Crystal; Space group; Theory; Result
As4Hf2Ni2Rh2Zr; No. 6; DFT (r2SCAN); "elastic stiffness C44 74.5 GPa; elastic stiffness C55 59.8 GPa; elastic stiffness C66 74.8 GPa; elastic stiffness C15 -13.2 GPa; elastic stiffness C25 1.4 GPa; elastic stiffness C35 -16.9 GPa"
Cl3Cs8F3O; No. 166; r2SCAN+rVV10; "electric field gradient Vzz at O 0.198 ×10²¹ V/m²; ηQ(O) 0.00; absolute value of eQV_zz/h at the oxygen nucleus 0.122 MHz; max. NQR freq. (O) 0.037 MHz; electric field gradient Vzz at Cl -1.13 ×10²¹ V/m²; ηQ(Cl) 0.03"
Br8CaGe3; No. 166; r2SCAN+rVV10; "energy above hull (E_hull) 14 meV/atom; cohesive energy (E_coh) 3.17 eV/atom; mass density 4.14 g cm⁻³"
dicesium disulfide; No. 92; r2SCAN+rVV10; "electron effective mass in the ab plane 2.0 mₑ; effective electron mass in the c direction 2.6 mₑ"